Simulation summary

- Ti2WMoSi4 [Pmm2], Pb substituting for Ti (next to 6 Si, 2 Ti and 4 W), 1 in 8: PBEsol substitution energy 4.61 eV
- HfTi2VO8 [Cmm2], Cr substituting for Ti (site 2 of 2), 1 in 4: PBEsol substitution energy 3.11 eV
- ordered Ge<sub>0.3</sub>Si<sub>0.7</sub> [C2, No. 5], point defect Sn<sub>Ge</sub> (site 1 of 2), 1-in-9 replacement: PET-MAD-S 1.6 (machine-learned potential) substitution energy 0.54 eV
- ordered CdS<sub>0.5</sub>Se<sub>0.5</sub> [P4/nmm, No. 129], point defect Cl<sub>S</sub>, 1-in-8 replacement: PET-OMat-S (machine-learned potential) (remark: doubtful: it includes the strain energy of another functional's geometry) substitution energy -1.08 eV
- ordered GaP<sub>0.5</sub>As<sub>0.25</sub>Sb<sub>0.25</sub> [R3m, No. 160], point defect Se<sub>As</sub>, 1-in-4 replacement: r2SCAN (remark: doubtful) substitution energy 0.50 eV
- PbSSnTe [R3m, No. 160], point defect Ga<sub>Pb</sub>, 1-in-7 replacement: LDA (remark: doubtful: it includes the strain energy of another functional's geometry) substitution energy 0.39 eV
- SrAuAs [Cmcm], Te substituting for As, under +3% of biaxial strain in the (10-10) plane (on the ordered crystal's own axes), 1 in 8: PBEsol+D3(BJ) (remark: doubtful: it includes the strain energy of another functional's geometry) substitution energy 0.15 eV
- RuIr3O8 [Cmmm], In substituting for Ir (site 1 of 2), 1 in 6: MACE-MPA-0 (machine-learned potential) substitution energy -1.23 eV
- Co<sub>3</sub>NiSi<sub>8</sub> [Pmmm, No. 47], point defect Cu<sub>Co</sub> (site 1 of 2), 1-in-6 replacement: PBE substitution energy 1.71 eV
- SiGe [P21], Ga substituting for Si (site 7 of 8), 1 in 16: r2SCAN substitution energy 0.32 eV
- AlGeMo [P3<sub>2</sub>12, No. 153], point defect Ga<sub>Ge</sub>, 1-in-9 replacement: revTPSS (remark: doubtful: it includes the strain energy of another functional's geometry) substitution energy 0.36 eV
- GeNiPdSi [P2<sub>1</sub>, No. 4], point defect Pt<sub>Ni</sub>, 1-in-8 replacement: r2SCAN substitution energy -0.27 eV